Computed values

An O atom (bonded to 1 In, 2 Ga and 1 Zn at 1.86 to 2.17 Å) in amorphous In-Ga-Zn oxide (In:Ga:Zn = 1:1:4) (defect-free, quenched sample 6) was studied in HSE06 on r²SCAN geometries (remark: such values missed their lab check; a learned potential made the glass), where its nuclear quadrupole coupling constant C_Q of ¹⁷O equals -2.44 MHz. Within HSE06 on r²SCAN geometries, an O atom (bonded to 1 In, 1 Ga and 1 Zn at 1.82 to 2.10 Å) in amorphous In-Ga-Zn-O (In:Ga:Zn = 2:3:1) (pristine, quenched model 5) (remark: such values missed their lab check; a learned potential made the glass) is found to have a nuclear quadrupole coupling constant C_Q of ¹⁷O of 4.42 MHz. An O atom (bonded to 1 In and 3 Ga; to 1 In and 2 Ga without the defect; 2.41 Å from the defect) at interstitial H (charge -1; as H on metal; nearest metals Ga at 1.6 Å, Ga at 1.6 Å, Ga at 2.5 Å, Ga at 3.1 Å and Ga at 3.3 Å) in amorphous In-Ga-Zn-O (In:Ga:Zn = 1:4:1) was studied in HSE06 on r²SCAN geometries (remark: such values missed their lab check; a learned potential made the glass; usually not the lowest form at this charge; includes a lasting rearrangement of the glass), where its nuclear quadrupole coupling constant C_Q of ¹⁷O equals 3.19 MHz. An O atom (bonded to 1 In and 2 Ga; 3.61 Å from the defect) at interstitial H (charge -1; as a hydroxyl; nearest metals Ga at 2.3 Å, Ga at 2.6 Å, In at 2.6 Å, Ga at 2.6 Å and In at 2.7 Å) in amorphous indium-gallium oxide (1:1 In:Ga) was studied in LAK on r²SCAN geometries (remark: such values missed their lab check; a learned potential made the glass; metals trap two of the electrons, and in HSE06 such forms are almost never as stable as charge +1; includes a lasting rearrangement of the glass), where its nuclear quadrupole coupling constant C_Q of ¹⁷O equals 4.02 MHz.